orthorhombic BeSiN2 (Pna21) | HSE06 | calculated band gap 6.51 eV
TiTaC (C2/m, #12) | r²SCAN | calculated band gap 0.00 eV
Mg12Zn11SnSe24 (Pm, #6) | HSEsol | calculated band gap 1.50 eV
HfGeO4 (I4_1/a, #88), start: r²SCAN | GW (G0W0 from r2SCAN) | calculated band gap 6.86 eV